Calculated properties

Crystal, Symmetry, Method, Remark, Result
θ-CuAl2, I4/mcm, rev-vdW-DF2, not checked against measurements, harmonic free energy of formation at 200 °C -0.165 eV/atom; harmonic free energy of formation at 300 °C -0.164 eV/atom; harmonic free energy of formation at 400 °C -0.164 eV/atom
α-Zr5Si4, -, r2SCAN+rVV10//rev-vdW-DF2, not checked against measurements, harmonic free energy of formation at 200 °C -0.959 eV/atom; harmonic free energy of formation at 300 °C -0.954 eV/atom; harmonic free energy of formation at 400 °C -0.950 eV/atom
Magnéli phase Ti5O9, -, rev-vdW-DF2, not checked against measurements; its phonons are doubtful; open d shells are described poorly without a U, harmonic free energy of formation at 200 °C (from solid Ti and O2 gas at 1 bar) -2.876 eV/atom; harmonic free energy of formation at 300 °C (from solid Ti and O2 gas at 1 bar) -2.817 eV/atom; harmonic free energy of formation at 400 °C (from solid Ti and O2 gas at 1 bar) -2.759 eV/atom
β-PdCl2, -, rev-vdW-DF2, not checked against measurements; counts from a falsely ferromagnetic state of an element; has imaginary modes, harmonic free energy of formation at 200 °C (from solid Pd and Cl2 gas at 1 bar) -0.333 eV/atom; harmonic free energy of formation at 300 °C (from solid Pd and Cl2 gas at 1 bar) -0.279 eV/atom; harmonic free energy of formation at 400 °C (from solid Pd and Cl2 gas at 1 bar) -0.226 eV/atom
monoclinic CuF2, -, r2SCAN+rVV10//rev-vdW-DF2, not checked against measurements; open d shells are described poorly without a U, harmonic free energy of formation at 200 °C (from solid Cu and F2 gas at 1 bar) -1.606 eV/atom; harmonic free energy of formation at 300 °C (from solid Cu and F2 gas at 1 bar) -1.554 eV/atom; harmonic free energy of formation at 400 °C (from solid Cu and F2 gas at 1 bar) -1.503 eV/atom
Magnéli phase V5O9, P-1, rev-vdW-DF2, not checked against measurements; open d shells are described poorly without a U, harmonic free energy of formation at 200 °C (from solid V and O2 gas at 1 bar) -2.208 eV/atom; harmonic free energy of formation at 300 °C (from solid V and O2 gas at 1 bar) -2.147 eV/atom; harmonic free energy of formation at 400 °C (from solid V and O2 gas at 1 bar) -2.087 eV/atom
AlI3, P21/c, RPBE//rev-vdW-DF2, not checked against measurements, harmonic free energy of formation at 200 °C (from solid Al and I2 gas at 1 bar) -0.407 eV/atom; harmonic free energy of formation at 300 °C (from solid Al and I2 gas at 1 bar) -0.353 eV/atom; harmonic free energy of formation at 400 °C (from solid Al and I2 gas at 1 bar) -0.300 eV/atom
Pd5Al3, Pbam, r2SCAN+rVV10//rev-vdW-DF2, not checked against measurements; counts from a falsely ferromagnetic state of an element, harmonic free energy of formation at 200 °C -0.847 eV/atom; harmonic free energy of formation at 300 °C -0.847 eV/atom; harmonic free energy of formation at 400 °C -0.846 eV/atom
PtI3, C2/c, r2SCAN+rVV10//rev-vdW-DF2, not checked against measurements, harmonic free energy of formation at 200 °C (from solid Pt and I2 gas at 1 bar) -0.179 eV/atom; harmonic free energy of formation at 300 °C (from solid Pt and I2 gas at 1 bar) -0.120 eV/atom; harmonic free energy of formation at 400 °C (from solid Pt and I2 gas at 1 bar) -0.062 eV/atom
C36 NbZn2, -, rev-vdW-DF2, not checked against measurements, harmonic free energy of formation at 200 °C -0.116 eV/atom; harmonic free energy of formation at 300 °C -0.107 eV/atom; harmonic free energy of formation at 400 °C -0.098 eV/atom
V2B3, Cmcm, rev-vdW-DF2, not checked against measurements, harmonic free energy of formation at 200 °C -0.786 eV/atom; harmonic free energy of formation at 300 °C -0.781 eV/atom; harmonic free energy of formation at 400 °C -0.776 eV/atom
IrF3, R-3c, optB88-vdW//rev-vdW-DF2, not checked against measurements, harmonic free energy of formation at 200 °C (from solid Ir and F2 gas at 1 bar) -1.127 eV/atom; harmonic free energy of formation at 300 °C (from solid Ir and F2 gas at 1 bar) -1.064 eV/atom; harmonic free energy of formation at 400 °C (from solid Ir and F2 gas at 1 bar) -1.001 eV/atom
TaP, I4_1md, rev-vdW-DF2, not checked against measurements, harmonic free energy of formation at 200 °C (from solid Ta and black phosphorus) -0.925 eV/atom; harmonic free energy of formation at 300 °C (from solid Ta and black phosphorus) -0.916 eV/atom; harmonic free energy of formation at 400 °C (from solid Ta and black phosphorus) -0.908 eV/atom
Zr3P, P4_2/n, optB88-vdW//rev-vdW-DF2, not checked against measurements, harmonic free energy of formation at 200 °C (from solid Zr and black phosphorus) -0.855 eV/atom; harmonic free energy of formation at 300 °C (from solid Zr and black phosphorus) -0.849 eV/atom; harmonic free energy of formation at 400 °C (from solid Zr and black phosphorus) -0.844 eV/atom
RuAl2, Fddd, optB88-vdW//rev-vdW-DF2, not checked against measurements, harmonic free energy of formation at 200 °C -0.671 eV/atom; harmonic free energy of formation at 300 °C -0.665 eV/atom; harmonic free energy of formation at 400 °C -0.659 eV/atom
Co2B, I4/mcm, rev-vdW-DF2, not checked against measurements, harmonic free energy of formation at 200 °C -0.261 eV/atom; harmonic free energy of formation at 300 °C -0.263 eV/atom; harmonic free energy of formation at 400 °C -0.266 eV/atom